transition state of the gas-phase ligand exchange SiH2I2 + Si(CH3)3(N(CH3)2) → SiH2IN(CH3)2 + SiI(CH3)3, singlet PES; ωB97X-D3(BJ); length of the developing silicon–iodine bond 2.84 angstrom; MBO(Si···I) for the bond being formed 0.53